{"formula": "perovskite BaTiO3 with 1 Zn for Ti and 2 La for Ba in 8 formula units", "case": "lowest arrangement found, stress-free, space group Cm, pseudocubic axes a ≤ b ≤ c", "xc": "DFT (PBEsol)", "remark": "the same calculation in r2SCAN+rVV10 missed its lab check; the cell is polar, so this may be a frozen ferroelectric's response", "soft-mode frequency along a [cm-1]": 59, "soft-mode frequency along b [cm-1]": 142, "soft-mode frequency along c [cm-1]": 142, "soft-mode share of the ionic permittivity along a": 0.60, "soft-mode share of the ionic permittivity along b": 0.15, "soft-mode share of the ionic permittivity along c": 0.15}
{"formula": "ZnInGaO4", "sg": "R3m", "case": "Ge on In's site, ordered model, charge +1", "xc": "PBEsol (partly with r2SCAN force constants) + T-matrix", "remark": "not checked against measurements; the defect's scattering is probably a little low; a charged defect's resonance can depend on the cell's size; the real, disordered material conducts heat much less well", "lowest resonant phonon-scattering frequency (sharp or broad, from the scattering phase shifts) [THz]": 2.5}
{"formula": "elementary step cyclo[CCH(O)CH2CH2CHCHCH2CH2]* + O* -> cyclo[CCH(O)CH2CH2CCHCH2CH2]* + OH* on the Rh(100) surface", "xc": "rev-vdW-DF2", "C-H distance in the transition state (breaking bond) [Å]": 1.40, "H-O distance in the transition state (forming bond) [Å]": 1.33, "magnitude of the transition state's imaginary frequency (rigid slab) [cm-1]": 1544, "net Bader charge on the adsorbate in the transition state [e]": -1.35, "zero-point correction to the forward barrier [eV]": -0.15}
{"formula": "amorphous In-Ga oxide (In:Ga = 2:1)", "case": "O atom (bonded to 3 Ga; 2.74 Å from the defect) at an O vacancy holding one H (charge -1; as H on metal; the missing O was bonded to 2 In and 2 Ga; nearest metals In at 1.9 Å, Ga at 1.9 Å, Ga at 2.1 Å, In at 2.6 Å and Ga at 3.5 Å)", "xc": "r2SCAN meta-GGA", "remark": "such values missed their lab check; a learned potential made the glass; metals trap two of the electrons, and in HSE06 such forms are almost never as stable as charge +1", "quadrupole coupling C_Q of ¹⁷O [MHz]": 5.06, "field-gradient asymmetry η": 0.15}